Crystal & Symmetry & Theory & Result \\
\hline
AgTe$_8$V$_4$ & #119 & HSE06 hybrid DFT & density of states within about 0.4 eV of the Fermi level 0.246 states/eV per atom; spin polarisation near the Fermi level -18.76 %; largest spin moment on one atom 2.048 μB \\
Ga$_3$La$_2$Pt$_4$Sc & #115 & r2SCAN meta-GGA & density of states within about 0.4 eV of the Fermi level 0.644 states/eV per atom \\